Calculated properties

rhombohedral cadmium chloride (R-3m), temperature: 300; r2SCAN+rVV10; c-axis lattice thermal conductivity at 300 K from the Boltzmann transport equation with r2SCAN 0.94 W m⁻¹ K⁻¹
orthorhombic ScGeSbTe4 (Pnma), temperature: 300; DFT (r2SCAN); c-axis lattice thermal conductivity at 300 K from the Boltzmann transport equation with r2SCAN 0.82 W m⁻¹ K⁻¹
orthorhombic Ge3As4 (Pnma), temperature: 300; DFT (r2SCAN); c-axis lattice thermal conductivity at 300 K from the Boltzmann transport equation with r2SCAN 26.14 W m⁻¹ K⁻¹
orthorhombic CsNb3O8 (Cmcm), temperature: 300; DFT (r2SCAN); c-axis lattice thermal conductivity at 300 K from the Boltzmann transport equation with r2SCAN 1.96 W m⁻¹ K⁻¹
trigonal CaAs2O6 (P-31m), temperature: 300; DFT (r2SCAN); c-axis lattice thermal conductivity at 300 K from the Boltzmann transport equation with r2SCAN 7.78 W m⁻¹ K⁻¹
LaFe6Pt2TlSb24 (R-3), temperature: 300; DFT (r2SCAN); c-axis lattice thermal conductivity at 300 K from the Boltzmann transport equation with r2SCAN 2.30 W m⁻¹ K⁻¹
Ca2HfO4 (Pbam), temperature: 300; DFT (r2SCAN); c-axis lattice thermal conductivity at 300 K from the Boltzmann transport equation with r2SCAN 14.85 W m⁻¹ K⁻¹
LiAgGa2Te4 (I-42m), temperature: 300; r2SCAN+rVV10; c-axis lattice thermal conductivity at 300 K from the Boltzmann transport equation with r2SCAN 1.70 W m⁻¹ K⁻¹
rhombohedral Al2BiSb (R3m), temperature: 300; r2SCAN+rVV10; c-axis lattice thermal conductivity at 300 K from the Boltzmann transport equation with r2SCAN 18.39 W m⁻¹ K⁻¹
2H-copper aluminum oxide (P6_3/mmc), temperature: 300, grain: 1000; DFT (r2SCAN); c-axis lattice thermal conductivity at 300 K from the Boltzmann transport equation with r2SCAN 79.73 W m⁻¹ K⁻¹; vs experiment: CuAlO2 (delafossite, R-3m): thermal conductivity = 3.5 W/(m K) (298 K, bulk material)
tetragonal gallium monoxide (P4_2/m), temperature: 300; DFT (r2SCAN); c-axis lattice thermal conductivity at 300 K from the Boltzmann transport equation with r2SCAN 45.09 W m⁻¹ K⁻¹
rhombohedral Sc3RhO6 (R-3), temperature: 300; DFT (r2SCAN); c-axis lattice thermal conductivity at 300 K from the Boltzmann transport equation with r2SCAN 15.63 W m⁻¹ K⁻¹
rhombohedral SnGeTe2 (R3m), temperature: 300; r2SCAN+rVV10; c-axis lattice thermal conductivity at 300 K from the Boltzmann transport equation with r2SCAN 1.43 W m⁻¹ K⁻¹
orthorhombic BeGeN2 (Pna2_1), temperature: 300; DFT (r2SCAN); c-axis lattice thermal conductivity at 300 K from the Boltzmann transport equation with r2SCAN 68.94 W m⁻¹ K⁻¹
rhombohedral Na2LiTaNb2O6 (R3m), temperature: 300; DFT (r2SCAN); c-axis lattice thermal conductivity at 300 K from the Boltzmann transport equation with r2SCAN 2.24 W m⁻¹ K⁻¹
PbZrS3 (Pnma), temperature: 300; r2SCAN+rVV10; c-axis lattice thermal conductivity at 300 K from the Boltzmann transport equation with r2SCAN 1.32 W m⁻¹ K⁻¹
orthorhombic zinc tin nitride (Pna2_1), temperature: 300; DFT (r2SCAN); c-axis lattice thermal conductivity at 300 K from the Boltzmann transport equation with r2SCAN 47.21 W m⁻¹ K⁻¹
tetragonal LiHg2GaSe4 (I-42m), temperature: 300; r2SCAN+rVV10; c-axis lattice thermal conductivity at 300 K from the Boltzmann transport equation with r2SCAN 0.49 W m⁻¹ K⁻¹
K5AlO4 (P21/c), temperature: 300; DFT (r2SCAN); c-axis lattice thermal conductivity at 300 K from the Boltzmann transport equation with r2SCAN 1.06 W m⁻¹ K⁻¹
cubic ThPdSn (F-43m), temperature: 300; DFT (r2SCAN); c-axis lattice thermal conductivity at 300 K from the Boltzmann transport equation with r2SCAN 4.82 W m⁻¹ K⁻¹
orthorhombic CdAsP (I2_12_12_1), temperature: 300; DFT (r2SCAN); c-axis lattice thermal conductivity at 300 K from the Boltzmann transport equation with r2SCAN 5.54 W m⁻¹ K⁻¹
monoclinic CsHgGaTe3 (C2/c), temperature: 300; DFT (r2SCAN); c-axis lattice thermal conductivity at 300 K from the Boltzmann transport equation with r2SCAN 0.16 W m⁻¹ K⁻¹
orthorhombic ZrSn3O8 (Pmmm), temperature: 300; DFT (r2SCAN); c-axis lattice thermal conductivity at 300 K from the Boltzmann transport equation with r2SCAN 42.04 W m⁻¹ K⁻¹
cubic lanthanum scandium gallium garnet (Ia-3d), temperature: 300; DFT (r2SCAN); c-axis lattice thermal conductivity at 300 K from the Boltzmann transport equation with r2SCAN 6.80 W m⁻¹ K⁻¹
orthorhombic AlGe2Si2As (Pmn2_1), temperature: 300; r2SCAN+rVV10; c-axis lattice thermal conductivity at 300 K from the Boltzmann transport equation with r2SCAN 70.21 W m⁻¹ K⁻¹; increase in lattice thermal conductivity on isotopic purification at 300 K (dispersion-corrected r2SCAN) 19.0 %
monoclinic AuAsTe (C2/c), temperature: 300; r2SCAN+rVV10; c-axis lattice thermal conductivity at 300 K from the Boltzmann transport equation with r2SCAN 4.54 W m⁻¹ K⁻¹
triclinic Cs2TlInSb2 (P-1), temperature: 300; r2SCAN+rVV10; c-axis lattice thermal conductivity at 300 K from the Boltzmann transport equation with r2SCAN 0.63 W m⁻¹ K⁻¹
hexagonal MgZn3O4 (P6_3mc), temperature: 300; DFT (r2SCAN); c-axis lattice thermal conductivity at 300 K from the Boltzmann transport equation with r2SCAN 32.41 W m⁻¹ K⁻¹
monoclinic Cd4SbP3 (Pc), temperature: 300; r2SCAN+rVV10; c-axis lattice thermal conductivity at 300 K from the Boltzmann transport equation with r2SCAN 0.96 W m⁻¹ K⁻¹
monoclinic gold monosulfide (P2_1/c), temperature: 300; r2SCAN+rVV10; c-axis lattice thermal conductivity at 300 K from the Boltzmann transport equation with r2SCAN 11.78 W m⁻¹ K⁻¹
Ba2Ge (Fm-3m), temperature: 300; DFT (r2SCAN); c-axis lattice thermal conductivity at 300 K from the Boltzmann transport equation with r2SCAN 2.23 W m⁻¹ K⁻¹
monoclinic YMgSi2O5N (C2), temperature: 300; DFT (r2SCAN); c-axis lattice thermal conductivity at 300 K from the Boltzmann transport equation with r2SCAN 9.78 W m⁻¹ K⁻¹